DFT results

(101)-oriented MnP-type WP surface by r2SCAN meta-GGA (remark: on (101), O next to W, H to P) => final-state energy for H2O dissociation onto adjacent sites (r2SCAN) -0.65 eV
(001)-oriented tetragonal Ni3Al2Ge surface (P4/mmm) by r2SCAN meta-GGA (remark: on (001), O next to Ge, H to Ni) => final-state energy for H2O dissociation onto adjacent sites (r2SCAN) -0.11 eV
(201)-oriented orthorhombic ScTi3N4 surface (Cmmm) by r2SCAN meta-GGA (remark: on (201), O next to Sc, H to N) => final-state energy for H2O dissociation onto adjacent sites (r2SCAN) -0.86 eV
(111)-oriented cubic Nb3Au surface (Pm-3n) by r2SCAN meta-GGA (remark: on (111), next to Nb) => final-state energy for H2O dissociation onto adjacent sites (r2SCAN) -2.36 eV
(0001)-oriented hexagonal Zr2PbN surface (P6_3/mmc) by r2SCAN meta-GGA (remark: on the Zr side of (0001), next to Zr) => final-state energy for H2O dissociation onto adjacent sites (r2SCAN) -3.69 eV
(001)-oriented tetragonal TiTa2Au surface (P4/nmm) by r2SCAN meta-GGA (remark: on (001), O next to Ti, H to Au and Ti) => final-state energy for H2O dissociation onto adjacent sites (r2SCAN) -0.54 eV
(100)-oriented orthorhombic Ca2LaRu2O7 surface (Cmc2_1) by r2SCAN meta-GGA (remark: on (100), O next to Ca, H to O) => final-state energy for H2O dissociation onto adjacent sites (r2SCAN) -1.74 eV
(112)-oriented tetragonal CaCoPt4AuSn surface (P4/mmm) by r2SCAN meta-GGA (remark: on (112), O next to Ca and Pt, H to Pt) => final-state energy for H2O dissociation onto adjacent sites (r2SCAN) -0.66 eV
(103)-oriented tetragonal Co3RuPd2 surface (P4/mmm) by r2SCAN meta-GGA (remark: on (103), O next to Co, H to Co and Ru) => final-state energy for H2O dissociation onto adjacent sites (r2SCAN) -1.22 eV
Ta5Zn (P21/m), (001) surface by r2SCAN meta-GGA (remark: on (001), next to Zn) => final-state energy for H2O dissociation onto adjacent sites (r2SCAN) -0.74 eV
(110)-oriented cubic Cu5Zn8 surface (I-43m) by r2SCAN meta-GGA (remark: on (110), next to Cu and Zn) => final-state energy for H2O dissociation onto adjacent sites (r2SCAN) -0.33 eV
CaCo2Pt10Sn3 (P4/mmm), (114) surface by r2SCAN meta-GGA (remark: on (114), O next to Ca and Pt, H to Pt) => final-state energy for H2O dissociation onto adjacent sites (r2SCAN) -1.17 eV
(0001)-oriented hexagonal Ta2AlB6 surface (P6/mmm) by r2SCAN meta-GGA (remark: on (0001), next to Al) => final-state energy for H2O dissociation onto adjacent sites (r2SCAN) -2.06 eV
(0001)-oriented trigonal Ti2AgN surface (P-3m1) by r2SCAN meta-GGA (remark: on (0001), O next to Ag, H to Ag and Ti) => final-state energy for H2O dissociation onto adjacent sites (r2SCAN) 0.49 eV
(10-10)-oriented hexagonal Nb3C2As surface (P6_3/mmc) by r2SCAN meta-GGA (remark: on (10−10), O next to Nb, H to As) => final-state energy for H2O dissociation onto adjacent sites (r2SCAN) -1.34 eV
(0001)-oriented trigonal Ti2TaAu2B4 surface (P-3m1) by r2SCAN meta-GGA (remark: on (0001), O next to Au, H to Au and Ti) => final-state energy for H2O dissociation onto adjacent sites (r2SCAN) 0.82 eV
(112)-oriented tetragonal Ru4ZnGa2Sn surface (P4/mmm) by r2SCAN meta-GGA (remark: on (112), O next to Ga and Ru, H to Ru and Zn) => final-state energy for H2O dissociation onto adjacent sites (r2SCAN) -0.89 eV
(010)-oriented orthorhombic Ta2SiB3 surface (Cmcm) by r2SCAN meta-GGA (remark: on the second side of (010), next to Si) => final-state energy for H2O dissociation onto adjacent sites (r2SCAN) -0.46 eV
(112)-oriented tetragonal LiPt4CuZnAl surface (P4/mmm) by r2SCAN meta-GGA (remark: on (112), O next to Al and Cu, H to Cu and Pt) => final-state energy for H2O dissociation onto adjacent sites (r2SCAN) -0.62 eV
(001)-oriented monoclinic NdBi15SbOSe10 surface (Pm) by r2SCAN meta-GGA (remark: on the Se side of (001), O next to Nd, H to O) => final-state energy for H2O dissociation onto adjacent sites (r2SCAN) -0.81 eV
NiAlO2 (C2/m), (10-1) surface by r2SCAN meta-GGA (remark: on (10−1), O next to Al, H to O) => final-state energy for H2O dissociation onto adjacent sites (r2SCAN) -0.67 eV
(0001)-oriented trigonal Ti6N7 surface (P-3m1) by r2SCAN meta-GGA (remark: on (0001), O next to Ti, H to N) => final-state energy for H2O dissociation onto adjacent sites (r2SCAN) -1.12 eV
(0001)-oriented hexagonal Li6Nb7O14 surface (P6_3/m) by r2SCAN meta-GGA (remark: on (0001), O next to Li, H to O) => final-state energy for H2O dissociation onto adjacent sites (r2SCAN) -0.84 eV
NaGaSi (P4/nmm), (001) surface by r2SCAN meta-GGA (remark: on (001), O next to Na, H to Si) => final-state energy for H2O dissociation onto adjacent sites (r2SCAN) -0.45 eV
(109)-oriented tetragonal Co2Ni2Pt5 surface (I4/mmm) by r2SCAN meta-GGA (remark: on (109), O next to Co and Pt, H to Pt) => final-state energy for H2O dissociation onto adjacent sites (r2SCAN) -0.72 eV
(100)-oriented orthorhombic NaY2Rh2O7 surface (Cmc2_1) by r2SCAN meta-GGA (remark: on (100), O next to Y, H to O) => final-state energy for H2O dissociation onto adjacent sites (r2SCAN) -0.65 eV
(100)-oriented B1 HfN surface by r2SCAN meta-GGA (remark: on (100), O next to Hf, H to N) => final-state energy for H2O dissociation onto adjacent sites (r2SCAN) -0.80 eV
(110)-oriented cubic CoIrZnAl surface (F-43m) by r2SCAN meta-GGA (remark: on (110), O next to Al and Co, H to Ir) => final-state energy for H2O dissociation onto adjacent sites (r2SCAN) -1.51 eV
(010)-oriented orthorhombic Nb6AuBi surface (Cmcm) by r2SCAN meta-GGA (remark: on (010), O next to Au, H to Au and Nb) => final-state energy for H2O dissociation onto adjacent sites (r2SCAN) 1.23 eV
(01-12)-oriented rhombohedral ordered TiSe1.5S0.5 surface (R-3m) by r2SCAN meta-GGA (remark: on the TiSeS side of (01−12), O next to Ti, H to S) => final-state energy for H2O dissociation onto adjacent sites (r2SCAN) -0.64 eV
TaCo4Ga3 (Pmmn), (001) surface by r2SCAN meta-GGA (remark: on (001), O next to Co and Ga, H to Co) => final-state energy for H2O dissociation onto adjacent sites (r2SCAN) -0.15 eV
(0001)-oriented rhombohedral Zr3Au2C2 surface (R-3m) by r2SCAN meta-GGA (remark: on (0001), O next to Au, H to Au and Zr) => final-state energy for H2O dissociation onto adjacent sites (r2SCAN) 0.48 eV